crystal  space group  case  functional  remark  result
glassy Si4O5N2  -  one He atom, most stable site in a single supercell, center 2.92 Å from the nearest unperturbed host atom, shortest guest–host distance d(He–O) = 2.93 Å  r2SCAN+rVV10  not checked against measurements; a learned potential made the glass  ΔE_sol (free gas → dissolved state, negative if exothermic) -0.04 eV; vibrational zero-point contribution to the solution energy E_sol 0.01 eV
Ta2C  P-3m1  Ni on Ta's site, rich limits set by the pure elements or spontaneous vacancies, ignoring other compounds  DFT (r2SCAN)  not checked against measurements  heat of solution of bulk nickel at the Ta-rich limit 2.96 eV; heat of solution of bulk nickel at the C-rich limit 1.86 eV
amorphous SiO2  -  one CO2 molecule, at one cell's lowest site, centred 2.98 Å from the nearest atom of the undisturbed glass, closest contact O to O 2.85 Å  r2SCAN+rVV10  not checked against measurements; a learned potential made the glass  ΔE_sol (free gas → dissolved state, negative if exothermic) -0.45 eV; vibrational zero-point contribution to the solution energy E_sol 0.03 eV
IrAl  Pm-3m  interstitial Cl, most stable site, Cl next to 2 Al and 2 Ir, Cl taken from HCl with release of H2  PBEsol on rescaled r2SCAN geometries  not checked against measurements; the real crystal is probably full of vacancies, unlike this ideal one; the small cell strains the interstitial, raising its energy  solution energy E_sol excluding zero-point energy 8.73 eV; heat of solution with the ZPE correction calculated in r2SCAN 8.76 eV
AlTiN2  #141  Na substitutional on Al (Na_{Al}), ordered alloy  optB86b-vdW on r2SCAN geometries  not checked against measurements  E_sol(Na), μ_Na = E_bulk(Na), μ_Al = E_bulk(Al) 1.61 eV
TiAl3  I4/mmm  C trapped at a vacancy of Ti, C next to 4 Al and 1 Ti, including the vacancy's formation, C taken from diamond, removed Ti referred to the pure element  DFT (r2SCAN)  not checked against measurements; a site further from the vacancy may bind it more  solution energy E_sol excluding zero-point energy 3.45 eV
amorphous Al2SiO5  -  one Ar atom, at one cell's lowest site, centred 2.56 Å from the nearest atom of the undisturbed glass, closest contact Ar to O 2.73 Å  r2SCAN+rVV10  not checked against measurements; a learned potential made the glass  ΔE_sol (free gas → dissolved state, negative if exothermic) 0.12 eV; vibrational zero-point contribution to the solution energy E_sol 0.02 eV
hafnium nitride (HfN)  #225  Na substitutional on Hf (Na_{Hf}), chemical-potential range limited by precipitation of the pure elements or by vacancies forming spontaneously, without other compounds as competing phases  DFT (r2SCAN)  not checked against measurements  heat of solution of bulk sodium at the Hf-rich limit 0.58 eV; heat of solution of bulk sodium at the N-rich limit -0.30 eV